[r2SCAN+D4] trigonal As5Ga3In3Sb (space group P3m1), neutral gallium vacancy defect (VGa) (site 2 of 3), 36 atoms per supercell, pure elements as reference (remark: doubtful: it includes the strain energy of another functional's geometry): defect formation enthalpy ΔHf = 1.44 eV
[DFT-PBE] monoclinic AsIn3PSb (space group Pm), neutral arsenic-on-indium antisite defect (AsIn) (site 1 of 6), 24 atoms per supercell, pure elements as reference: defect formation enthalpy ΔHf = 1.15 eV